First-principles data

r2SCAN+SOC predicts that Nb substituting for Ti (next to 1 Pd and 13 Ti) in Ti4Pd (space group I4/mmm) (1 in 20) (remark: doubtful: it includes the strain energy of another functional's geometry) has a substitution energy E_sub of -0.20 eV.

BEEF-vdW gives Ta substituting for Zr in ZrIr2In (space group P4/mmm) (1 in 8) (remark: doubtful: it includes the strain energy of another functional's geometry) a substitution energy E_sub of 1.44 eV.

GAM predicts that a Sb-on-Se substitution (next to 4 Hg) in BeHg₃Se₂Te₂ (space group Pmm2, no. 25) (site fraction 1/8) has a substitution energy E_sub of 1.01 eV.

DFT (r2SCAN) gives Bi substituting for W in hP12-WB2 (space group P63/mmc) (1 in 16) a substitution energy E_sub of 7.87 eV.

DFT (LDA) gives an I-on-Te substitution (site 1 of 2) in SnTe₂ (tin telluride) (space group P6₃mc, no. 186) (site fraction 1/16) (remark: doubtful: it includes the strain energy of another functional's geometry) a substitution energy E_sub of -0.81 eV.

PET-MAD-S 1.6 (machine-learned potential) gives a Ga-on-Ge substitution in Ti₅Ge₃ (titanium germanide) (space group P-31m, no. 162) (site fraction 1/18) a substitution energy E_sub of 0.62 eV.

r2SCAN-L gives a Sn-on-Ga substitution (site 1 of 2) in ordered In₁.₅Ga₀.₅O₃ (space group R-3, no. 148) (site fraction 1/4) (remark: doubtful: it includes the strain energy of another functional's geometry) a substitution energy E_sub of 1.40 eV.

MACE-MPA-0 (machine-learned potential) gives an In-on-Ca substitution (site 3 of 3) in Ca₅ZnO₆ (calcium zinc oxide) (space group C2/m, no. 12) (site fraction 1/20) a substitution energy E_sub of 3.18 eV.

PET-OMAD-S (machine-learned potential) gives a Si-on-In substitution in La₄InGa₂ intermetallic (space group R-3m, no. 166) (site fraction 1/4) a substitution energy E_sub of -0.50 eV.

r2SCAN+rVV10 gives Mn substituting for V in VPd2Cu (space group Fmmm) (1 in 8) (remark: doubtful: it includes the strain energy of another functional's geometry) a substitution energy E_sub of -0.30 eV.

BEEF-vdW predicts that a Ga-on-Al substitution (5-fold site) in Ca₂Pt₄Al₃Si (calcium platinum aluminum silicide) (space group P-4m2, no. 115) (site fraction 1/12) (remark: doubtful: it includes the strain energy of another functional's geometry) has a substitution energy E_sub of 0.33 eV.

r2SCAN+rVV10 predicts that a Ca-on-Ba substitution (site 2 of 2) in hexagonal BaFeO₃ (site fraction 1/6) (remark: doubtful: it includes the strain energy of another functional's geometry) has a substitution energy E_sub of 0.62 eV.

DFT (r2SCAN) predicts that a F-on-O substitution (site 4 of 5) in ScAlTiO₅ (scandium aluminum titanium oxide) (space group Cmc2₁, no. 36) (site fraction 1/30) has a substitution energy E_sub of 0.02 eV.

AM05 gives Au substituting for Rh (site 2 of 2) in NbRh (space group P2/m) (1 in 12) (remark: doubtful: it includes the strain energy of another functional's geometry) a substitution energy E_sub of 0.38 eV.

rev-vdW-DF2 predicts that an In-on-Te substitution (next to 3 As) in Ge₂As₂Te₅ (space group P-3m1, no. 164) (site fraction 1/20) has a substitution energy E_sub of 0.15 eV.

SevenNet-l3i5 (machine-learned potential) predicts that Nb substituting for Zr in a sheet of Hf2ZrS4Se2 (1 in 4) has a substitution energy E_sub of 1.82 eV.